First-principles data

r2SCAN+D4 predicts that FeOCl-type titanium nitride bromide has a m_h* along the lightest direction of 0.21 m_0, an energy separation between the highest and second-highest valence bands at the VBM k-point of 0.22 eV and an average in-plane m_h* of 0.27 m_0.